Computed values

At the r2SCAN ΔSCF level, an Al atom (bonded to 1 Cl at 2.24 Å and 8 Ti at 2.66 to 3.20 Å; bonded to the added Cl; 0.3 Å into the electrode from the electrode's outer plane) at Cl on O's site (1.9 Å into the amorphous HfO2 from the electrode's outer plane) in a stack of amorphous HfO₂ layer between (001)-oriented Ti₃AlC electrodes (remark: atoms' shifts narrowly missed their lab check; one small model of the interface; the stack's own moments are left out) shows an Al 2p core-electron binding energy (CEBE) from the Fermi level, with one-line calibration to experiment of 72.58 eV.